Calculations on Ti₇As₂S₂ (Imm2, no. 44) with r2SCAN yield a plasma frequency of 2.29 eV, a rms Fermi velocity of 2.45 ×10⁵ m/s, a resistivity times mean free path of 23.7 ×10⁻¹⁶ Ω m², a lowest plasma frequency of 1.67 eV, a highest plasma frequency of 2.67 eV and a resistivity times mean free path along best axis of 17.7 ×10⁻¹⁶ Ω m². With r2SCAN, we obtain for Zr2FeIr2CuAl2 (P-4m2) a plasma frequency of 3.26 eV, a rms Fermi velocity of 3.41 ×10⁵ m/s, a resistivity times mean free path of 17.5 ×10⁻¹⁶ Ω m², a lowest plasma frequency of 3.14 eV, a highest plasma frequency of 3.31 eV and a resistivity times mean free path along best axis of 16.6 ×10⁻¹⁶ Ω m². Calculations on intermetallic MoRh₆Zn (P4/mmm, no. 123) with r2SCAN yield a plasma frequency of 4.88 eV, a rms Fermi velocity of 3.97 ×10⁵ m/s, a resistivity times mean free path of 9.20 ×10⁻¹⁶ Ω m², a lowest plasma frequency of 4.00 eV, a highest plasma frequency of 5.26 eV and a resistivity times mean free path along best axis of 7.80 ×10⁻¹⁶ Ω m². Calculations on Pd4Sn3Ge (Pm) with r2SCAN yield a plasma frequency of 5.02 eV, a rms Fermi velocity of 8.41 ×10⁵ m/s, a resistivity times mean free path of 17.1 ×10⁻¹⁶ Ω m², a lowest plasma frequency of 4.57 eV, a highest plasma frequency of 5.28 eV and a resistivity times mean free path along best axis of 15.0 ×10⁻¹⁶ Ω m². Calculations on LaPd6Ge4 (P-6m2) with r2SCAN yield a plasma frequency of 3.40 eV, a rms Fermi velocity of 3.84 ×10⁵ m/s, a resistivity times mean free path of 18.5 ×10⁻¹⁶ Ω m², a lowest plasma frequency of 3.15 eV, a highest plasma frequency of 3.86 eV and a resistivity times mean free path along best axis of 13.6 ×10⁻¹⁶ Ω m². With r2SCAN, we obtain for Ti₆GeSb₂ (P6̄2m, no. 189) a plasma frequency of 1.48 eV, a rms Fermi velocity of 2.10 ×10⁵ m/s, a resistivity times mean free path of 48.6 ×10⁻¹⁶ Ω m², a lowest plasma frequency of 1.43 eV, a highest plasma frequency of 1.59 eV and a resistivity times mean free path along best axis of 40.2 ×10⁻¹⁶ Ω m². With r²SCAN+rVV10, we obtain for intermetallic Ba₄ZnGa (P4/mmm, no. 123) a plasma frequency of 2.88 eV, a rms Fermi velocity of 4.66 ×10⁵ m/s, a resistivity times mean free path of 28.7 ×10⁻¹⁶ Ω m², a lowest plasma frequency of 1.35 eV, a highest plasma frequency of 3.39 eV and a resistivity times mean free path along best axis of 21.0 ×10⁻¹⁶ Ω m². Calculations on Ca2Ir4GeAs3 (P-4m2) with r2SCAN yield a plasma frequency of 3.68 eV, a rms Fermi velocity of 5.57 ×10⁵ m/s, a resistivity times mean free path of 21.0 ×10⁻¹⁶ Ω m², a lowest plasma frequency of 2.03 eV, a highest plasma frequency of 4.27 eV and a resistivity times mean free path along best axis of 15.5 ×10⁻¹⁶ Ω m². Calculations on intermetallic Sr₂Cu₄Al₅ (Fmmm, no. 69) with r2SCAN yield a plasma frequency of 4.44 eV, a rms Fermi velocity of 6.33 ×10⁵ m/s, a resistivity times mean free path of 17.0 ×10⁻¹⁶ Ω m², a lowest plasma frequency of 4.33 eV, a highest plasma frequency of 4.53 eV and a resistivity times mean free path along best axis of 16.3 ×10⁻¹⁶ Ω m². Calculations on intermetallic CaPd₂Al₅ (Immm, no. 71) with r2SCAN yield a plasma frequency of 5.24 eV, a rms Fermi velocity of 8.11 ×10⁵ m/s, a resistivity times mean free path of 15.4 ×10⁻¹⁶ Ω m², a lowest plasma frequency of 4.84 eV, a highest plasma frequency of 5.73 eV and a resistivity times mean free path along best axis of 13.2 ×10⁻¹⁶ Ω m². With r2SCAN, we obtain for the hafnium zirconium germanide HfZrGe (I4/mmm, no. 139) a plasma frequency of 4.00 eV, a rms Fermi velocity of 4.45 ×10⁵ m/s, a resistivity times mean free path of 14.3 ×10⁻¹⁶ Ω m², a lowest plasma frequency of 3.26 eV, a highest plasma frequency of 4.33 eV and a resistivity times mean free path along best axis of 12.8 ×10⁻¹⁶ Ω m². With r2SCAN, we obtain for intermetallic Ca₃Cu₃Ga₈ (C2/m, no. 12) a plasma frequency of 4.29 eV, a rms Fermi velocity of 6.70 ×10⁵ m/s, a resistivity times mean free path of 18.6 ×10⁻¹⁶ Ω m², a lowest plasma frequency of 3.69 eV, a highest plasma frequency of 5.13 eV and a resistivity times mean free path along best axis of 13.5 ×10⁻¹⁶ Ω m². With r2SCAN, we obtain for Ga₃IrRhNiTi₃ (P6̄, no. 174) a plasma frequency of 1.45 eV, a rms Fermi velocity of 2.54 ×10⁵ m/s, a resistivity times mean free path of 60.0 ×10⁻¹⁶ Ω m², a lowest plasma frequency of 0.88 eV, a highest plasma frequency of 2.19 eV and a resistivity times mean free path along best axis of 27.5 ×10⁻¹⁶ Ω m². With r²SCAN+rVV10, we obtain for La5Te6 (C2/m) a plasma frequency of 3.27 eV, a rms Fermi velocity of 5.31 ×10⁵ m/s, a resistivity times mean free path of 25.2 ×10⁻¹⁶ Ω m², a lowest plasma frequency of 2.99 eV, a highest plasma frequency of 3.59 eV and a resistivity times mean free path along best axis of 21.1 ×10⁻¹⁶ Ω m². With r2SCAN, we obtain for the ruthenium gallium boride Ru₂GaB (Cmcm, no. 63) a plasma frequency of 4.62 eV, a rms Fermi velocity of 5.61 ×10⁵ m/s, a resistivity times mean free path of 14.6 ×10⁻¹⁶ Ω m², a lowest plasma frequency of 3.20 eV, a highest plasma frequency of 5.60 eV and a resistivity times mean free path along best axis of 10.5 ×10⁻¹⁶ Ω m². Calculations on AuGeP2 (I-42d) with r2SCAN yield a plasma frequency of 3.90 eV, a rms Fermi velocity of 4.92 ×10⁵ m/s, a resistivity times mean free path of 18.2 ×10⁻¹⁶ Ω m², a lowest plasma frequency of 3.86 eV, a highest plasma frequency of 3.98 eV and a resistivity times mean free path along best axis of 18.0 ×10⁻¹⁶ Ω m². With r2SCAN, we obtain for intermetallic Ba₂Y₃Sn₄ (P2₁/c, no. 14) a plasma frequency of 0.77 eV, a rms Fermi velocity of 1.97 ×10⁵ m/s, a resistivity times mean free path of 186 ×10⁻¹⁶ Ω m², a lowest plasma frequency of 0.52 eV, a highest plasma frequency of 0.97 eV and a resistivity times mean free path along best axis of 131 ×10⁻¹⁶ Ω m². Calculations on ZrNiGa5 (P4/mmm) with r2SCAN yield a plasma frequency of 5.56 eV, a rms Fermi velocity of 7.35 ×10⁵ m/s, a resistivity times mean free path of 12.8 ×10⁻¹⁶ Ω m², a lowest plasma frequency of 4.10 eV, a highest plasma frequency of 6.16 eV and a resistivity times mean free path along best axis of 10.9 ×10⁻¹⁶ Ω m². With r2SCAN, we obtain for MgTiRh (P4/nmm) a plasma frequency of 3.26 eV, a rms Fermi velocity of 3.59 ×10⁵ m/s, a resistivity times mean free path of 17.9 ×10⁻¹⁶ Ω m², a lowest plasma frequency of 2.25 eV, a highest plasma frequency of 3.66 eV and a resistivity times mean free path along best axis of 14.6 ×10⁻¹⁶ Ω m². With r2SCAN, we obtain for intermetallic LaMgCu₂Zn₂ (P3̄m1, no. 164) a plasma frequency of 4.46 eV, a rms Fermi velocity of 4.62 ×10⁵ m/s, a resistivity times mean free path of 14.0 ×10⁻¹⁶ Ω m², a lowest plasma frequency of 2.88 eV, a highest plasma frequency of 5.07 eV and a resistivity times mean free path along best axis of 11.7 ×10⁻¹⁶ Ω m². With r2SCAN, we obtain for intermetallic MoPt₂ (Cmcm, no. 63) a plasma frequency of 5.38 eV, a rms Fermi velocity of 4.91 ×10⁵ m/s, a resistivity times mean free path of 9.24 ×10⁻¹⁶ Ω m², a lowest plasma frequency of 4.13 eV, a highest plasma frequency of 7.14 eV and a resistivity times mean free path along best axis of 6.00 ×10⁻¹⁶ Ω m². Calculations on the cobalt rhodium selenide CoRhSe₄ (P2/m, no. 10) with r²SCAN+rVV10 yield a plasma frequency of 4.09 eV, a rms Fermi velocity of 4.19 ×10⁵ m/s, a resistivity times mean free path of 13.3 ×10⁻¹⁶ Ω m², a lowest plasma frequency of 3.23 eV, a highest plasma frequency of 4.60 eV and a resistivity times mean free path along best axis of 10.8 ×10⁻¹⁶ Ω m². With r2SCAN, we obtain for the strontium platinum silicide Sr₂Pt₅Si₃ (Ibam, no. 72) a plasma frequency of 3.23 eV, a rms Fermi velocity of 4.64 ×10⁵ m/s, a resistivity times mean free path of 23.5 ×10⁻¹⁶ Ω m², a lowest plasma frequency of 2.06 eV, a highest plasma frequency of 4.38 eV and a resistivity times mean free path along best axis of 13.7 ×10⁻¹⁶ Ω m². With r2SCAN, we obtain for intermetallic Sr₄Ir₂Ga₃ (C2/m, no. 12) a plasma frequency of 2.90 eV, a rms Fermi velocity of 4.14 ×10⁵ m/s, a resistivity times mean free path of 26.2 ×10⁻¹⁶ Ω m², a lowest plasma frequency of 2.13 eV, a highest plasma frequency of 3.67 eV and a resistivity times mean free path along best axis of 16.9 ×10⁻¹⁶ Ω m².